r2SCAN+rVV10 predicts that a neutral Te vacancy in Ca₃Mg₂As₂Te₂ (space group R3̄m, No. 166) has a total magnetic moment change ΔM upon vacancy formation of 0.00 Bohr magnetons.
r2SCAN meta-GGA predicts that a neutral S vacancy in YCu₂ScS₄ (space group Pm, No. 6) has a total magnetic moment change ΔM upon vacancy formation of 0.00 Bohr magnetons.
r2SCAN meta-GGA gives a neutral O vacancy in La₃Al₂O₇ (space group I4/mmm, No. 139) a total magnetic moment change ΔM upon vacancy formation of 0.00 Bohr magnetons.
r2SCAN meta-GGA gives a neutral N vacancy in ScAl9N10 (space group P3m1) a total magnetic moment change ΔM upon vacancy formation of 1 Bohr magnetons.
r2SCAN meta-GGA predicts that a neutral Ir vacancy in Ir4Si5 (space group P21/m) has a total magnetic moment change ΔM upon vacancy formation of 0.00 Bohr magnetons.
r2SCAN meta-GGA gives a neutral O vacancy in Pb₃Sc₄O₁₂ (space group P1̄, No. 2) a total magnetic moment change ΔM upon vacancy formation of 0.00 Bohr magnetons.
r2SCAN+rVV10 predicts that a neutral Se vacancy in RbBiSe₂ (space group R3̄m, No. 166) has a total magnetic moment change ΔM upon vacancy formation of 0.00 Bohr magnetons.
r2SCAN meta-GGA gives a neutral Cu vacancy in Cs₂Cu₄TiMoTe₄Se₄ (space group C2, No. 5) a total magnetic moment change ΔM upon vacancy formation of 0.00 Bohr magnetons.